Simulation summary

When an O atom (in C6O5W; bonded to C; 5.2 Å above the adsorbate-free surface's top heavy atom) of reacted W(CO)6 (split into C6O5W (on Ga and N) and O (on Ga)) on bare GaN(10-10) (coverage 1.01 per nm²) is calculated with PBEsol ΔSCF on r2SCAN+rVV10 geometries (remark: its lab check passed, but had no case like this; other products may be lower; less sure, as electrons probably drifted into a level that the hole pulls down), the O 1s BE (vs. E_vac of the adsorbate-free surface, one-point calibration to experiment) is 538.70 eV. When a surface O atom (bonded to W of the adsorbate; 2.3 Å above the adsorbate-free surface's top heavy atom) beside the adsorbed product of the step WF5* → WF4* + F* (earlier: WF6 dissociates at its bond to F) on clean monoclinic ZrO2(-111) surface (at a coverage of 0.75/nm²) is calculated with r2SCAN ΔSCF on r2SCAN+rVV10 geometries (remark: its lab check passed, but had no case like this; the product may have lower forms), the O 1s BE (vs. E_vac of the adsorbate-free surface, one-point calibration to experiment) is 536.62 eV, the oxygen 1s core-electron binding energy shift (ΔCEBE) from the same level in the substrate is 1.47 eV, the O 1s initial-state shift vs. the substrate line is 1.03 eV and the ΔBE_final(O 1s) vs. substrate peak is 0.44 eV.